{"formula": "gallium monophosphide", "sg": "#166", "case": "indium substituting for gallium, 1 in 26", "xc": "DFT-LDA", "remark": "doubtful: it includes the strain energy of another functional's geometry", "substitution energy [eV]": 0.50}
{"formula": "wurtzite gallium mononitride", "sg": "#186", "case": "phosphorus substituting for nitrogen, 1 in 18", "xc": "DFT (PBE)", "remark": "doubtful: it includes the strain energy of another functional's geometry", "substitution energy [eV]": 1.69}
{"formula": "Ge2Si3C3Sn2", "sg": "P3m1", "case": "B substituting for C (site 1 of 3), 1 in 9", "xc": "DFT (PBEsol)", "substitution energy [eV]": -0.65}
{"formula": "Ta4NbC5", "sg": "#12", "case": "titanium substituting for tantalum (site 2 of 2), 1 in 12", "xc": "MACE-MPA-0 (machine-learned potential)", "substitution energy [eV]": -0.92}
{"formula": "SnSi4C2Ge3", "sg": "#8", "case": "antimony substituting for germanium (site 3 of 3), 1 in 9", "xc": "r2SCAN+D3(BJ)-ATM", "remark": "doubtful: it includes the strain energy of another functional's geometry", "substitution energy [eV]": 1.01}
{"formula": "B11 TiAg", "sg": "#129", "case": "gold substituting for silver, 1 in 16", "xc": "WC", "remark": "doubtful: it includes the strain energy of another functional's geometry", "substitution energy [eV]": -0.61}
{"formula": "CdHg2Te3", "sg": "P3m1", "case": "As substituting for Te (next to 4 Hg), 1 in 12", "xc": "DFT-LDA", "substitution energy [eV]": 0.87}
{"formula": "YSc2InN4", "sg": "I4/mmm", "case": "Ga substituting for Sc, 1 in 8", "xc": "DFT (PBE)", "substitution energy [eV]": 4.12}
{"formula": "HfMoC", "sg": "#156", "case": "zirconium substituting for hafnium, 1 in 9", "xc": "DFT (PBE)", "substitution energy [eV]": 0.23}
{"formula": "germanium", "sg": "#164", "case": "substitutional indium, 1 in 36", "xc": "r2SCAN meta-GGA", "remark": "doubtful: it includes the strain energy of another functional's geometry", "substitution energy [eV]": 0.46}
{"formula": "HfTiSi4", "sg": "#2", "case": "scandium substituting for hafnium, 1 in 6", "xc": "SevenNet-l3i5 (machine-learned potential)", "substitution energy [eV]": 0.10}
{"formula": "NbWSe2Te2", "sg": "#187", "case": "indium substituting for tungsten, 1 in 4", "xc": "optB88-vdW", "remark": "doubtful: it includes the strain energy of another functional's geometry", "substitution energy [eV]": 2.52}
{"formula": "Ga5P2As3", "sg": "#8", "case": "aluminum substituting for gallium (site 1 of 5), 1 in 15", "xc": "DFT (PBEsol)", "remark": "doubtful", "substitution energy [eV]": -0.31}
{"formula": "TaWS2Se2", "sg": "#156", "case": "arsenic substituting for sulfur (next to 3 Ta), 1 in 8", "xc": "MACE-MPA-0 (machine-learned potential)", "remark": "doubtful: it includes the strain energy of another functional's geometry", "substitution energy [eV]": 1.65}
{"formula": "hexagonal zinc telluride", "sg": "#186", "case": "bismuth substituting for tellurium, 1 in 18", "xc": "PBE+D3", "remark": "doubtful: it includes the strain energy of another functional's geometry", "substitution energy [eV]": 2.11}
{"formula": "SnSi4C5", "sg": "#160", "case": "nitrogen substituting for carbon (site 3 of 5), 1 in 20", "xc": "PET-MAD-S 1.6 (machine-learned potential)", "substitution energy [eV]": -0.62}
{"formula": "hexagonal zinc monoselenide", "case": "arsenic substituting for selenium, under +2% of biaxial strain in the (0001) plane, 1 in 18", "xc": "DFT (PBE)", "substitution energy [eV]": 2.02}
{"formula": "MnGa4", "sg": "R-3m", "case": "Sn substituting for Ga, 1 in 24", "xc": "PET-OMat-S (machine-learned potential)", "substitution energy [eV]": 0.76}
{"formula": "A15 triniobium germanide", "case": "arsenic substituting for germanium, 1 in 8", "xc": "PET-MAD-S 1.6 (machine-learned potential)", "substitution energy [eV]": -0.48}
{"formula": "Ta2NbWC4", "sg": "#156", "case": "bismuth substituting for tantalum (site 2 of 2), 1 in 8", "xc": "SevenNet-l3i5 (machine-learned potential)", "substitution energy [eV]": 6.52}
{"formula": "GeBiSbTe4", "sg": "#160", "case": "gallium substituting for germanium, 1 in 4", "xc": "r2SCAN+rVV10", "remark": "doubtful: it includes the strain energy of another functional's geometry", "substitution energy [eV]": -0.23}
{"formula": "lutetium orthotantalate", "sg": "#13", "case": "lanthanum substituting for lutetium, 1 in 4", "xc": "DFT (PBEsol)", "remark": "doubtful: it includes the strain energy of another functional's geometry", "substitution energy [eV]": 0.13}
{"formula": "Ti7PtSi8", "sg": "#6", "case": "aluminum substituting for silicon (site 1 of 8), 1 in 16", "xc": "DFT (PBE)", "substitution energy [eV]": 0.29}
{"formula": "potassium aluminium tetrafluoride", "sg": "#119", "case": "strontium substituting for potassium, 1 in 8", "xc": "DFT (PBE)", "substitution energy [eV]": 0.84}
{"formula": "PbCdTe2", "sg": "#160", "case": "gold substituting for cadmium, 1 in 7", "xc": "r2SCAN meta-GGA", "remark": "doubtful: it includes the strain energy of another functional's geometry", "substitution energy [eV]": 1.17}
{"formula": "Sc3B5As8", "sg": "#6", "case": "selenium substituting for arsenic (site 8 of 8), 1 in 16", "xc": "PBE+rVV10L", "remark": "doubtful: it includes the strain energy of another functional's geometry", "substitution energy [eV]": -0.60}
{"formula": "indium(II) sulfide", "sg": "#194", "case": "cadmium substituting for indium, 1 in 16", "xc": "DFT-LDA", "remark": "doubtful: it includes the strain energy of another functional's geometry", "substitution energy [eV]": 0.96}
{"formula": "zinc-blende SiGe", "case": "manganese substituting for silicon, 1 in 16", "xc": "SevenNet-0 (machine-learned potential)", "substitution energy [eV]": 1.42}
{"formula": "GaAlO3", "sg": "R3c", "case": "Sn substituting for Al, 1 in 8", "xc": "DFT (PBE)", "remark": "doubtful: it includes the strain energy of another functional's geometry", "substitution energy [eV]": 5.90}
{"formula": "lithium zinc thiophosphate", "sg": "#82", "case": "tin substituting for phosphorus, 1 in 5", "xc": "MACE-MPA-0+D3(BJ) (machine-learned potential)", "substitution energy [eV]": 0.50}
{"formula": "Cu4SeTe3", "sg": "#187", "case": "phosphorus substituting for tellurium (site 1 of 2), 1 in 12", "xc": "DFT (PBEsol)", "substitution energy [eV]": 0.27}
{"formula": "In2GaTe3", "sg": "#164", "case": "sulfur substituting for tellurium (next to 6 In), 1 in 12", "xc": "DFT (PBEsol)", "substitution energy [eV]": -0.09}